DFT results

pseudobrookite MgTi2O5 | GFN1-xTB (tight binding) | hole mass (harmonic mean over directions) 0.767 m_e